Computed values

## ordered ZrSe0.5S1.5 (C2/m), (40-1) slab, Se termination above S, Zr and S, from the bulk band edges
HSE06 hybrid DFT results
conduction band minimum below the vacuum level: 5.16 eV

## KPO2NH (R-3), (0001) surface, ending in H (out of KH) over O, N, P, K (out of KH) and O, from the bulk band edges
HSE06 hybrid DFT results
conduction band minimum below the vacuum level: 0.61 eV

## Sr2(O2)F2 (C2/m), (001) slab, F termination above Sr, from the bulk band edges
HSE06 hybrid DFT results
conduction band minimum below the vacuum level: 0.68 eV

## LiReO4 (P-1), (001) slab, 3 O termination above Li, from the bulk band edges
HSE06 hybrid DFT results
conduction band minimum below the vacuum level: 3.67 eV

## Ba2CaSnS4 (P2/m), (10-1) surface, ending in BaCaS2 over S, from the bulk band edges
HSE06 hybrid DFT results
conduction band minimum below the vacuum level: 1.63 eV

## LaGaOSe2 (Pca21), (010) slab, Se termination above Ga, from the bulk band edges
r2SCAN meta-GGA results
conduction band minimum below the vacuum level: 4.88 eV

## Ag2GaAlSe4 (I-4), (110) slab, Se termination above AgGa, from the bulk band edges
HSE06 hybrid DFT results
conduction band minimum below the vacuum level: 4.29 eV

## La5Si3N9 (Cmce), (110) slab, a half layer of La4N4 termination above La, from the bulk band edges
HSE06 hybrid DFT results
conduction band minimum below the vacuum level: -0.01 eV